DFT results

| Compound | Space group | Case | Method | Near-Fermi-level density of states (DOS, window half-width ≈ 0.4 eV) [states/eV per atom] |
|---|---|---|---|---|
| BaMgPdZn | R3m | Mg-site In, substituted fraction x = 1/8 | r²SCAN+D3(BJ) | 0.529 |